Calculated properties

* YCo [Pnma]: DFT (r2SCAN) shear modulus μ 28 GPa, tensile modulus 73 GPa
* calcium tungstate [#60]: DFT (r2SCAN) shear modulus μ 37 GPa, tensile modulus 99 GPa [experiment: CaWO4 (I41/a): Young's modulus 96 GPa; CaWO4 (tetragonal, I41/a): shear modulus 37.18 GPa (295 K, Hill average of single-crystal elastic constants)]
* ScTi2GeN2 [#186]: DFT (r2SCAN) shear modulus μ 111 GPa, tensile modulus 275 GPa
* Ac2Te2O7 [#227]: DFT (r2SCAN) shear modulus μ 61 GPa, tensile modulus 159 GPa
* thallium niobate [#99]: r²SCAN+rVV10 shear modulus μ 30 GPa, tensile modulus 78 GPa
* InTe3 [Cmcm]: r²SCAN+rVV10 shear modulus μ 15 GPa, tensile modulus 39 GPa
* CaAlCrO4 [#62]: DFT (r2SCAN) shear modulus μ 126 GPa, tensile modulus 313 GPa
* RbHf5N6 [#194]: DFT (r2SCAN) shear modulus μ 116 GPa, tensile modulus 288 GPa